compound & symmetry & case & functional & remark & result \\
\hline
Mg1 Te2 Zn1 & R3m, rhombohedral & (11-20) slab, 8.8 Å film & GGA-PBE & - & ionization potential (IP) 5.47 eV \\
CuCd2ScS4 & I-42m & - & GGA-PBE & - & electron band mass 0.30 m0 \\
Au1 Ga1 Li2 & F-43m, cubic & $\mathrm{Mn_{Li}}$ (next to 4 Ga and 4 Li), 1 in 16 & GGA-PBE & - & D(E) averaged from about 0.4 eV below to about 0.4 eV above E$_{F}$ 0.335 states/eV per atom; spin polarisation in the vicinity of the Fermi level -10.42 %; total spin magnetic moment of the cell 3.59 Bohr magnetons; largest local magnetic moment (spin contribution) 3.560 Bohr magnetons \\
Ti1 W2 & P-3m1, trigonal & - & PET-MAD-S 1.6 (machine-learned potential) & - & E$_{f}$ -0.14 eV atom⁻¹ \\
delta-AuSn & - & $\mathrm{Sn_{Au}}^{×}$, 32-atom cell, Sn-rich & GGA-PBEsol & doubtful & formation energy E$_{f}$ 0.65 eV \\
Ba1 Ca1 S2 & R-3m, rhombohedral & (11-20) slab, 4.2 Å film & GGA-PBEsol & - & mean nearest-neighbour distance 2.714 angstrom; film thickness measured between the outermost atomic centers 2.252 angstrom; minimum atomic pair distance r$_{min}$ 2.642 angstrom \\
W4Ge3Si5 & Amm2 & Sn substituting for Ge (site 2 of 3), 1 in 6 & PET-OMat-S (machine-learned potential) & - & substitution energy E$_{sub}$ 1.14 eV \\
Ge3 Si2 Sn1 & P3m1, trigonal & - & LDA & - & D(E) averaged from about 0.2 eV below to about 0.2 eV above E$_{F}$ 0.056 states/eV per atom \\